When a surface Ru atom (bonded to 9 Ru, and to Ga of the adsorbate; level with the adsorbate-free surface's top heavy atom; one of 3 alike) beside reacted GaCl3 (split into ClGa (on Ru) and 2 × Cl (on Ru)) on uncovered (0001) face of ruthenium (coverage = 0.99/nm2) is calculated with RPBE ΔSCF on r²SCAN+rVV10 geometries (remark: its lab check passed, but had no case like this; other products may be lower), the core-level Ru 3d5/2 binding energy (from the Fermi level, calibrated to one measured line) is 279.61 eV and the core-level Ru 3d5/2 binding-energy shift (relative to the substrate's own line) is -0.38 eV.
We ran PBEsol ΔSCF on r²SCAN+rVV10 geometries on a surface Ru atom (bonded to H, 6 Al and 4 Ru; level with the adsorbate-free surface's top heavy atom; one of 2 alike) beside intact adsorbed Al(NMe2)3 on bare RuAl(110) (coverage 1.00 per nm²) (remark: its lab check passed, but had no case like this; its calibration, in a metal, may not carry over) and found that its core-level Ru 3d5/2 binding energy (from the Fermi level, calibrated to one measured line) is 278.62 eV.
We ran PBEsol ΔSCF on r²SCAN+rVV10 geometries on a Ru atom (in a molecule with no bond to the surface; bonded to 8 C) of intact adsorbed RuCpEt(CO)2 on amorphous SiO2 with 4.1 OH groups/nm² (coverage = 0.69/nm2) (remark: its lab check passed, but had no case like this; one small patch, and a learned potential made the glass; the surface is metastable, as it has a lower form; its calibration, in a metal, may not carry over; less sure for a transition metal in a compound) and found that its core-level Ru 3d5/2 binding energy (from the vacuum level of the adsorbate-free surface, calibrated to one measured line) is 286.63 eV.